Simulation summary

At the DFT-PBEsol level, PbSnO2S [P4/mmm] (remark: doubtful) shows an electronic density of states near the Fermi level (within about 0.2 eV) of 0.091 states/eV per atom.
According to SCAN, Ga2NAs [P3m1] ((10-10) plane strained biaxially by -0.5%) has an electronic density of states near the Fermi level (within about 0.2 eV) of 0.130 states/eV per atom.
At the DFT (r2SCAN) level, BaCrSb2 [I4/mmm] shows an electronic density of states near the Fermi level (within about 0.2 eV) of 0.679 states/eV per atom and a maximum atom-resolved spin moment of 3.743 μB.
According to SCAN, Cu3Ag3Sn2 [Pm] (remark: doubtful) has an electronic density of states near the Fermi level (within about 0.2 eV) of 0.358 states/eV per atom.
According to PW91, NbMo [R-3m] has an electronic density of states near the Fermi level (within about 0.2 eV) of 0.931 states/eV per atom and a Fermi velocity averaged over the Fermi surface of 5.688 10⁵ m/s.
According to DFT-PBEsol, CaLu2CrO6 [R-3] (on the lattice of CaLa2CrO6) has an electronic density of states near the Fermi level (within about 0.2 eV) of 0.541 states/eV per atom, a degree of spin polarisation around E_F of 100 % and a maximum atom-resolved spin moment of 1.898 μB.
At the DFT-PBE level, α-Ti [P63/mmc] shows an electronic density of states near the Fermi level (within about 0.2 eV) of 1.094 states/eV per atom and a Fermi velocity averaged over the Fermi surface of 2.709 10⁵ m/s.
At the DFT (LDA) level, MnFe2Ni3 [P4/mmm] (+1.6% biaxial strain in the (001) plane, other dimensions held) shows an electronic density of states near the Fermi level (within about 0.2 eV) of 1.205 states/eV per atom, a degree of spin polarisation around E_F of -19.73 %, a maximum atom-resolved spin moment of 2.239 μB, a total energy per atom referenced to zero strain of 8.875 meV atom⁻¹ and an avg. in-plane stress (+ = tension) of 8.202 GPa.
According to LDA+SOC, Hf2ZrSe3Te3 [P3m1] ((0001) plane strained biaxially by +0.5%) has an electronic density of states near the Fermi level (within about 0.2 eV) of 0.256 states/eV per atom.
At the DFT-PBE level, La3Al [Pm-3m] shows an electronic density of states near the Fermi level (within about 0.2 eV) of 1.367 states/eV per atom and a Fermi velocity averaged over the Fermi surface of 3.122 10⁵ m/s.
According to DFT-PBE, KPdIn [F-43m] (at 4.5 GPa) has an electronic density of states near the Fermi level (within about 0.2 eV) of 0.504 states/eV per atom.
According to DFT (r2SCAN), HgZnAl6 [P4/mmm] ((110) plane strained biaxially by -2.4%) has an electronic density of states near the Fermi level (within about 0.2 eV) of 0.341 states/eV per atom and an avg. in-plane stress (+ = tension) of -3.253 GPa.